Au3Zn (space group P4/mmm)
functional: hybrid DFT (HSE06)
lowest zone-centre optic mode frequency (negative when imaginary): 55.67 cm^-1

Li2MgCdBiSb (space group Pmm2)
functional: DFT (r2SCAN)
lowest zone-centre optic mode frequency (negative when imaginary): 50.80 cm^-1

CdPbF6 (space group R-3)
functional: DFT-PBEsol
lowest zone-centre optic mode frequency (negative when imaginary): 92.41 cm^-1

Rb2ZrF4Cl2 (space group C2/m)
functional: hybrid DFT (HSE06)
lowest zone-centre optic mode frequency (negative when imaginary): 35.57 cm^-1

Al2C (space group P6_3/mmc)
functional: DFT (r2SCAN)
lowest zone-centre optic mode frequency (negative when imaginary): 88.91 cm^-1

Re5Ga (space group Cmmm), (100) in-plane biaxial strain of +1.5%
functional: DFT-PBEsol
lowest zone-centre optic mode frequency (negative when imaginary): 64.86 cm^-1

half-Heusler lithium zinc nitride, uniaxial strain ∥ [111]: -0.5%
functional: PET-OMat-S+D3(BJ) (machine-learned potential)
lowest zone-centre optic mode frequency (negative when imaginary): 352.5 cm^-1
average κL at 300 K: 17.62 W m⁻¹ K⁻¹
κL perpendicular to c at 300 K: 17.54 W m⁻¹ K⁻¹
c-axis component of the lattice thermal conductivity tensor at 300 K: 17.80 W m⁻¹ K⁻¹
isotopically pure lattice thermal conductivity κ_pure at 300 K, averaged over x, y and z: 21.42 W m⁻¹ K⁻¹

Sc2AgGa (space group P4/mmm)
functional: SG4
lowest zone-centre optic mode frequency (negative when imaginary): 14.89 cm^-1

ScGaAl (space group P-6m2)
functional: DFT (LDA)
lowest zone-centre optic mode frequency (negative when imaginary): 101.8 cm^-1

CdZnSi2As4 (space group I-4), (100) in-plane biaxial strain of +2%
functional: PBEsol+D3
lowest zone-centre optic mode frequency (negative when imaginary): 52.62 cm^-1

Zn4STe3 (space group Pmm2)
functional: DFT-PBEsol
lowest zone-centre optic mode frequency (negative when imaginary): 49.12 cm^-1
average κL at 300 K: 8.986 W m⁻¹ K⁻¹
isotopically pure lattice thermal conductivity κ_pure at 300 K, averaged over x, y and z: 9.271 W m⁻¹ K⁻¹

La2Ge2Se (space group R-3m), pressure: 2 GPa
functional: hybrid DFT (HSE06)
lowest zone-centre optic mode frequency (negative when imaginary): 94.19 cm^-1

Sn3Pb2Si3 (space group P3m1)
functional: optPBE-vdW
lowest zone-centre optic mode frequency (negative when imaginary): 28.97 cm^-1

Cu2TiF6 (space group P-31m)
functional: DFT-PBEsol
lowest zone-centre optic mode frequency (negative when imaginary): 56.68 cm^-1

Cs4AuCuAs2 (space group C2/m), +1.5% strain along [100], no Poisson relaxation
functional: DFT-PBEsol
lowest zone-centre optic mode frequency (negative when imaginary): 34.11 cm^-1

Al4AsS3 (space group I4/mmm), +3.6% strain along [001], no Poisson relaxation
functional: hybrid DFT (HSE06)
lowest zone-centre optic mode frequency (negative when imaginary): -124.1 cm^-1

CaIrGe2 (space group R-3m)
functional: DFT (r2SCAN)
lowest zone-centre optic mode frequency (negative when imaginary): 58.13 cm^-1

Ba2Au4ZnGaIn2 (space group C222), (001) in-plane biaxial strain of -1%
functional: DFT-PBEsol
lowest zone-centre optic mode frequency (negative when imaginary): 20.26 cm^-1

Ba4PI4Br (space group C2/m), +0.8% biaxial strain in the (100) plane
functional: DFT-PBEsol
lowest zone-centre optic mode frequency (negative when imaginary): 15.97 cm^-1
orientationally averaged electronic relative permittivity εr,∞: 4.246
polarization-averaged long-wavelength refractive index: 2.061

MnGaGe (space group P4/nmm), (100) in-plane biaxial strain of -1.2%
functional: DFT (r2SCAN)
lowest zone-centre optic mode frequency (negative when imaginary): 91.54 cm^-1

β-SrBr2 (space group Fm-3m)
functional: optB88-vdW
lowest zone-centre optic mode frequency (negative when imaginary): 111.3 cm^-1

TaTiNi2Ge4 (space group P4mm), at 10 GPa
functional: DFT (r2SCAN)
lowest zone-centre optic mode frequency (negative when imaginary): 114.5 cm^-1

SrNiZnAl2 (space group I4mm)
functional: hybrid DFT (HSE06)
lowest zone-centre optic mode frequency (negative when imaginary): 112.0 cm^-1

Hf2ZrTi3N6 (space group C2/m), pressure: 6 GPa
functional: PET-OMat-S (machine-learned potential)
lowest zone-centre optic mode frequency (negative when imaginary): 93.49 cm^-1